Computed values

OsRhPtNi (space group Pmmm)
functional: DFT (LDA)
density of states within about 0.2 eV of the Fermi level: 1.444 states/eV per atom
mean Fermi velocity: 3.149 10⁵ m/s

Al2CuAgS4 (space group I-42m, #121), at a pressure of 5 GPa
functional: SOGGA
mean electron effective mass: 0.23 m_e